surface reaction cyclo[CH2CH2CH2CHCHCH](ads) → chd(ads) + H(ads) on Ru(0001), chd: 1,3-cyclohexadiene / optB88-vdW//rev-vdW-DF2 (remark: not checked against measurements) / ΔE_rxn (species adsorbed separately) -0.14 eV
single aluminum atom substituted into the rhodium lattice 4.3 Å beneath the (111) face / RPBE on rescaled rev-vdW-DF2 geometries (remark: the same calculation in rev-vdW-DF2 missed its lab check on pure metals) / substitution energy E_sub (Al on the Rh site, elemental solid reference states) -1.69 eV
phosphorus-doped 2H-MoTe2 (P63/mmc) at a doping concentration of 1.6×10²¹ cm⁻³ (6.25% of Te sites), layered bulk, periodic dopants (q = 0), undoped r2SCAN+rVV10 cell, w/o SOC / HSE06 on r2SCAN+rVV10 geometries (remark: not checked against measurements; its carriers are neither clearly free nor bound) / band velocity relative to the undoped band's (corrected for the array's band folding, valence band, at the level that one hole per dopant would reach) 1.03 / Bloch character retained by the unfolded valence band at the energy to which one hole per dopant would empty it 85 % / share of the band on P (valence band, at the level that one hole per dopant would reach) 1.7 % / share of the band on the replaced atom before doping (valence band, at the level that one hole per dopant would reach) 1.2 %
methylated a-SiO2 slab modeling SiOCH, bearing 2.8 Si-CH3 groups and 1.4 OH groups per nm², butyltrihydroxysilane adsorbed, 1.45 nm² periodic slab model / transition-state theory on ωB97M-V//r2SCAN+rVV10 (remark: not checked against measurements; one patch of a glass that a learned potential made; the slab may have a lower form) / Arrhenius activation energy E_a,des for desorption of the intact molecule, T = 250 °C 1.06 eV / log10 k_des (k_des in s⁻¹) for desorption of the intact molecule at 150 °C 7.1 / log10 k_des (k_des in s⁻¹) for desorption of the intact molecule at 250 °C 9.6 / log10 k_des (k_des in s⁻¹) for desorption of the intact molecule at 350 °C 11.2 / log10 k_des (k_des in s⁻¹) for desorption of the intact molecule at 450 °C 12.4